DFT results

PBEsol on HSE06 geometries run on o-HfO₂ (space group Pca2₁, No. 29), H-O pair (Hᵢ–Oᵢ), charge 0, spin 1/2, about C1 symmetry, nucleus: Hf with 7 O at 2.02 to 2.24 Å, 2.08 Å from the atom with the most spin (remark: this charge is never the stable one; the electron may be partly the host's own; the isotropic part lacks core polarization) finished: isotropic hyperfine coupling constant of ¹⁷⁷Hf = -18.2 MHz, ¹⁷⁷Hf anisotropic hyperfine parameter b (A∥ = a + 2b) = -0.44 MHz